DFT results

According to DFT-r2SCAN, Zr5Ru4In (P4/mmm, #123) (uniaxially strained by +1.2% along [100]) has a c-axis length of 17.29 Å, a ρ_calc of 8.807 g/cm3, a mean NN distance of 2.851 Å, a distance from zirconium to the closest atom in its first coordination shell of 2.812 Å, a maximum distance from Zr to its first-shell neighbors of 3.283 Å and a strain averaged over the two transverse directions of -0.337 %.

At the DFT-r2SCAN level, Ba2TiBiSe6 (R-3, #148) (remark: doubtful) shows a c-axis length of 17.12 Å.

According to DFT-HSE06, Li7TaO6 (R3, #146) ((10-10)-plane biaxial strain: +1%) has a c-axis length of 14.71 Å, a ρ_calc of 4.172 g/cm3, a mean NN distance of 1.922 Å, a distance from oxygen to the closest atom in its first coordination shell of 1.859 Å, a maximum distance from O to its first-shell neighbors of 2.096 Å and an out-of-plane strain ε⊥ for the (10-10) orientation of -0.769 %.

When CO2 (cubic, Pa-3) at ambient pressure is measured, the density is 1.56 g/cm³ (194 K). At the HSE06+D3 level, carbon dioxide (P4_2/mnm, #136) (P = 1 GPa) shows a c-axis length of 4.691 Å, a ρ_calc of 1.777 g/cm3, a mean NN distance of 1.161 Å, a distance from carbon to the closest atom in its first coordination shell of 1.161 Å and a maximum distance from C to its first-shell neighbors of 1.161 Å.